Computed values

r2SCAN+rVV10 run on monoclinic Ga2InAs3 (Cc, #9) finished: electron density of states mass = 0.042 m_e, effective density of conduction states at 300 K = 2.1e+17 per cm³, distance to the next conduction band = 0.56 eV, hole mass = 0.40 m_e, hole density of states mass = 0.97 m_e, effective density of valence states at 300 K = 2.4e+19 per cm³
r2SCAN meta-GGA run on trigonal RbAlS2O8 (P-3m1, #164) finished: electron density of states mass = 0.52 m_e, effective density of conduction states at 300 K = 9.5e+18 per cm³, distance to the next conduction band = 1.38 eV, hole mass = 3.3 m_e, hole density of states mass = 14 m_e, effective density of valence states at 300 K = 1.3e+21 per cm³
r2SCAN+rVV10 run on monoclinic NpK2GeS4 (P2/m, #10) finished: electron density of states mass = 15 m_e, effective density of conduction states at 300 K = 1.4e+21 per cm³, distance to the next conduction band of its spin = 0.00 eV, hole mass = 1.0 m_e, hole density of states mass = 2.3 m_e, effective density of valence states at 300 K = 8.9e+19 per cm³
r2SCAN+rVV10 run on tetragonal Al2SrTe4 (P4/nbm, #125) finished: electron density of states mass = 0.30 m_e, effective density of conduction states at 300 K = 4.1e+18 per cm³, distance to the next conduction band = 1.22 eV, hole mass = 0.63 m_e, hole density of states mass = 2.0 m_e, effective density of valence states at 300 K = 6.9e+19 per cm³
r2SCAN+rVV10 run on monoclinic C9H15N9OZn (Cc, #9) finished: electron density of states mass = 14 m_e, effective density of conduction states at 300 K = 1.3e+21 per cm³, distance to the next conduction band = 0.00 eV, hole mass = 35 m_e, hole density of states mass = 12 m_e, effective density of valence states at 300 K = 1e+21 per cm³
r2SCAN+rVV10 run on trigonal SnLiCsBr6 (P312, #149) finished: electron density of states mass = 1.1 m_e, effective density of conduction states at 300 K = 2.7e+19 per cm³, distance to the next conduction band = 3.27 eV, hole mass = 4.2 m_e, hole density of states mass = 16 m_e, effective density of valence states at 300 K = 1.6e+21 per cm³
r2SCAN meta-GGA run on cubic Zr2Rh2O7 (Fd-3m, #227) finished: electron density of states mass = 1.5 m_e, effective density of conduction states at 300 K = 4.5e+19 per cm³, distance to the next conduction band = 0.00 eV, hole mass = 3.6 m_e, hole density of states mass = 9.1 m_e, effective density of valence states at 300 K = 6.9e+20 per cm³
r2SCAN meta-GGA run on BaMoO3(SeO3) (P21/c) finished: electron density of states mass = 3.8 m_e, effective density of conduction states at 300 K = 1.9e+20 per cm³, distance to the next conduction band = 0.00 eV, hole mass = 4.2 m_e, hole density of states mass = 11 m_e, effective density of valence states at 300 K = 9.4e+20 per cm³
r2SCAN+rVV10 run on triclinic C14H15FN2O2S (P-1, #2) finished: electron density of states mass = 6.7 m_e, effective density of conduction states at 300 K = 4.4e+20 per cm³, distance to the next conduction band = 0.01 eV, hole mass = 28 m_e, hole density of states mass = 13 m_e, effective density of valence states at 300 K = 1.1e+21 per cm³
r2SCAN+U run on triclinic FeNa2GeCl6 (P1, #1) finished: electron density of states mass = 6.4 m_e, effective density of conduction states at 300 K = 4.1e+20 per cm³, distance to the next conduction band of its spin = 0.03 eV, hole mass = 5.5 m_e, hole density of states mass = 5.8 m_e, effective density of valence states at 300 K = 3.5e+20 per cm³
r2SCAN+rVV10 run on monoclinic Cd[B(OH)4]2·2H2O (P2/c, #13) finished: electron density of states mass = 0.54 m_e, effective density of conduction states at 300 K = 9.9e+18 per cm³, distance to the next conduction band = 1.95 eV, hole mass = 5.9 m_e, hole density of states mass = 8.9 m_e, effective density of valence states at 300 K = 6.6e+20 per cm³
r2SCAN+U run on MgCo5(P2O7)4 (P-1) finished: electron density of states mass = 20 m_e, effective density of conduction states at 300 K = 2.3e+21 per cm³, distance to the next conduction band of its spin = 0.00 eV, hole density of states mass = 13 m_e, effective density of valence states at 300 K = 1.2e+21 per cm³, distance to the next valence band of its spin = 0.61 eV
r2SCAN meta-GGA run on CsPdTc2O8 (C2/m) finished: electron density of states mass = 2.6 m_e, effective density of conduction states at 300 K = 1e+20 per cm³, distance to the next conduction band of its spin = 0.69 eV, distance to the conduction bottom of the other spin = 0.59 eV, hole mass = 3.0 m_e, hole density of states mass = 5.3 m_e
r2SCAN+rVV10 run on monoclinic OsTl3Br2Cl6 (C2/m, #12) finished: electron density of states mass = 6.7 m_e, effective density of conduction states at 300 K = 4.3e+20 per cm³, distance to the next conduction band of its spin = 0.00 eV, hole mass = 2.6 m_e, hole density of states mass = 2.2 m_e, effective density of valence states at 300 K = 8.2e+19 per cm³
r2SCAN+rVV10 run on Rb2NaNbS4 (P-1) finished: electron density of states mass = 2.2 m_e, effective density of conduction states at 300 K = 7.9e+19 per cm³, distance to the next conduction band = 0.14 eV, hole mass = 1.6 m_e, hole density of states mass = 3.0 m_e, effective density of valence states at 300 K = 1.3e+20 per cm³
r2SCAN meta-GGA run on monoclinic Sn2RhCoTa2 (Pm, #6) finished: electron density of states mass = 1.4 m_e, effective density of conduction states at 300 K = 4.3e+19 per cm³, distance to the next conduction band = 0.19 eV, hole mass = 1.5 m_e, hole density of states mass = 2.1 m_e, effective density of valence states at 300 K = 7.5e+19 per cm³
r2SCAN+rVV10 run on triclinic C8H10ClN3O2 (P-1, #2) finished: electron density of states mass = 6.6 m_e, effective density of conduction states at 300 K = 4.2e+20 per cm³, distance to the next conduction band = 0.13 eV, hole mass = 30 m_e, hole density of states mass = 17 m_e, effective density of valence states at 300 K = 1.8e+21 per cm³
r2SCAN meta-GGA run on monoclinic V4MnS8 (C2/m, #12) finished: electron density of states mass = 10 m_e, effective density of conduction states at 300 K = 8.1e+20 per cm³, distance to the next conduction band of its spin = 0.07 eV, hole mass = 6.2 m_e, hole density of states mass = 6.6 m_e, effective density of valence states at 300 K = 4.2e+20 per cm³
r2SCAN+rVV10 run on Li2CuIBr2 (Cmc21) finished: electron density of states mass = 0.33 m_e, effective density of conduction states at 300 K = 4.8e+18 per cm³, distance to the next conduction band = 1.10 eV, hole mass = 7.5 m_e, hole density of states mass = 13 m_e, effective density of valence states at 300 K = 1.2e+21 per cm³
r2SCAN+rVV10 run on LiAgTcBr6 (P-31c) finished: electron density of states mass = 4.2 m_e, effective density of conduction states at 300 K = 2.1e+20 per cm³, distance to the next conduction band of its spin = 0.00 eV, hole mass = 1.7 m_e, hole density of states mass = 1.6 m_e, effective density of valence states at 300 K = 5e+19 per cm³
r2SCAN+rVV10 run on triclinic C22H30N4O6 (P-1, #2) finished: electron density of states mass = 9.5 m_e, effective density of conduction states at 300 K = 7.3e+20 per cm³, distance to the next conduction band = 1.22 eV, hole mass = 1.9 m_e, hole density of states mass = 5.5 m_e, effective density of valence states at 300 K = 3.2e+20 per cm³
r2SCAN+rVV10 run on trigonal TmTbGeI2 (P3m1, #156) finished: electron density of states mass = 1.1 m_e, effective density of conduction states at 300 K = 2.9e+19 per cm³, distance to the next conduction band = 2.54 eV, hole mass = 0.89 m_e, hole density of states mass = 1.8 m_e, effective density of valence states at 300 K = 6.3e+19 per cm³
r2SCAN meta-GGA run on monoclinic CaPb2B2O6 (C2/m, #12) finished: electron density of states mass = 0.51 m_e, effective density of conduction states at 300 K = 9.1e+18 per cm³, distance to the next conduction band = 1.50 eV, hole mass = 1.6 m_e, hole density of states mass = 7.2 m_e, effective density of valence states at 300 K = 4.9e+20 per cm³
r2SCAN+rVV10 run on Li2CaGeCl6 (C2/c) finished: electron density of states mass = 7.8 m_e, effective density of conduction states at 300 K = 5.4e+20 per cm³, distance to the next conduction band = 0.00 eV, hole mass = 4.0 m_e, hole density of states mass = 6.4 m_e, effective density of valence states at 300 K = 4e+20 per cm³